DFT results

Crystal, Space group, Functional, Volume per atom [Å3/atom]
In3Lu3Pd2, "P-62m, hexagonal", r²SCAN, 22.1
Ta2Ni9Cu, P4/mmm, r²SCAN, 11.6